monoclinic hafnium dioxide, Sc substituting for Hf adjacent to C substituting for O, charge 0, spin 1/2, on the O site with 3 Hf at a mean 2.08 Å, about C1 symmetry, nucleus: Hf with 7 O at 2.03 to 2.23 Å, 3.13 Å from the atom with the most spin
functional: DD-PBE0 on HSE06 geometries
remark: the isotropic part lacks core polarization
isotropic component of the ¹⁷⁷Hf hyperfine tensor: 25.3 MHz
¹⁷⁷Hf anisotropic hyperfine parameter b (A∥ = a + 2b): 1.65 MHz